DFT results

Formula & Symmetry & Theory & Isotropic shear modulus [GPa] & Isotropic Young's modulus [GPa] & Isotropic Poisson's ratio & Elastic constant C11 [GPa] & Elastic constant C12 [GPa] & Elastic constant C13 [GPa] \\
\hline
VNaSi2O6 & #15 & SCAN & 75.9 & 190 & 0.251 & 230 & 95.2 & 56.6 \\
scheelite-type PbWO4 & I41/a & optB86b-vdW & 26.4 & 70.7 & 0.339 & 112 & 69.7 & 52.3 \\